DFT results

Formula & Symmetry & Case & Theory & Remark & Result \\
\hline
In3 La3 Rh2 & P31m & neutral In_Rh, relative to the pure elements, supercell of 24 atoms & r2SCAN meta-GGA & - & formation energy E_f 0.66 eV \\
B1 Ga2 N3 & Imm2 & neutral V_N (next to 1 B), supercell size: 30 atoms & DFT (PBEsol) & - & maximum atom-resolved spin moment 0.195 Bohr magnetons \\
(010)-oriented As3 Bi1 Se6 surface & P21/m & 5.7 Å slab & WC & doubtful: it includes the strain energy of another functional's geometry & surface energy γ 0.52 J m⁻² \\
C1 N2 O2 Sm2 & - & slab cut parallel to the (11-20) plane, thickness ≈ 10 Å, Y substituted for the outermost Sm & DFT (PBEsol) & - & calculated bandgap 0.00 eV \\
magnesium iodide & P3m1 & two-dimensional structure, 2L & r²SCAN+D3(BJ) & - & CBM depth below vacuum 2.53 eV \\
Fe8 Sc3 Ti1 & R3m & neutral V_Sc (next to 12 Fe, 1 Sc and 3 Ti), relative to the pure elements, supercell of 36 atoms & r²SCAN+rVV10 & doubtful: it includes the strain energy of another functional's geometry & formation energy E_f 4.65 eV \\
Hf2 Mg3 Pd6 Ti1 & Cmmm & - & HSE06 hybrid DFT & - & calculated bandgap 0.00 eV \\
Ge1 S1 Se3 Zr1 & Cmc21 & - & HSE03 & - & calculated bandgap 1.19 eV \\
β′-Mg9Si5 & - & Sn_Si (site 1 of 3), 1 in every 10 substituted & r2SCAN meta-GGA & doubtful: the average over energy may be far from the value at the Fermi level itself, and can even change the other way & D(E) averaged from about 0.4 eV below to about 0.4 eV above EF 0.082 states/eV per atom \\
(100)-oriented Al1 As4 In4 P1 surface & I-4m2 & 4.2 Å slab & DFT-LDA & - & ionisation energy 5.39 eV \\
Ag3 Cu4 & R3 & Li_Cu (site 1 of 2), dopant: Li, 12.5% & DFT (PBEsol) & - & D(E) averaged from about 0.4 eV below to about 0.4 eV above EF 0.289 states/eV per atom \\
Al1 Mg1 Sn2 Sr1 & I-4m2 & neutral N_i, relative to the pure elements, supercell of 45 atoms & vdW-DF-C09 & doubtful: it includes the strain energy of another functional's geometry & formation energy E_f -0.60 eV \\
Ge1 Se1 Te1 & P3m1 & - & DFT-LDA & - & compression modulus 49 GPa \\
(11-20)-oriented Ir2 Rh7 surface & P-31m & 4.6 Å slab & HSE06 hybrid DFT & - & calculated bandgap 0.00 eV \\
(10-10)-oriented Au2 Cu1 Ni3 Sn6 surface & P-31m & 18.3 Å slab & N12 & doubtful: it includes the strain energy of another functional's geometry & surface energy γ 0.97 J m⁻² \\
ZrMoSi & Pnma & (100) surface, 13.9 Å film & HISS & - & D(E) averaged from about 0.2 eV below to about 0.2 eV above EF 0.401 states/eV per atom \\
Ge7Si & Pm & Al substituting for Ge (site 7 of 7), 1 in 28 & HSE06 hybrid DFT & - & calculated maximum bandgap in the neighbourhood of the Fermi energy 0.365 eV; calculated HOMO-LUMO gap 0.000 eV \\
Cd1 S2 Zn1 & I-4m2 & Al_Zn, 1 in every 8 substituted & HSE06 hybrid DFT & - & calculated maximum bandgap in the neighbourhood of the Fermi energy 2.324 eV; calculated HOMO-LUMO gap 0.000 eV \\
Au1 Sb1 & R-3m & Bi_Sb, 1 in every 14 substituted & HSE06 hybrid DFT & doubtful: it includes the strain energy of another functional's geometry & substitution energy E_sub 0.05 eV \\
TaNi2Zn & P4/mmm & - & WC & - & D(E) averaged from about 0.4 eV below to about 0.4 eV above EF 0.611 states/eV per atom \\
D019 Ni3Sn & - & - & HSE06 hybrid DFT & - & D(E) averaged from about 0.2 eV below to about 0.2 eV above EF 0.339 states/eV per atom \\
Cu1 Ga1 Ge1 & F-43m & - & DFT (PBEsol) & - & V/N 16.2 Å³ per atom \\
B2 IrAl & - & Ga_Ir, 1 in every 16 substituted & DFT (PBEsol) & - & D(E) averaged from about 0.4 eV below to about 0.4 eV above EF 0.319 states/eV per atom \\
Ag1 Ta1 & Pm-3m & - & WC & - & ΔE_mix vs. Im-3m Ta and Im-3m Ag 580.6 meV/atom \\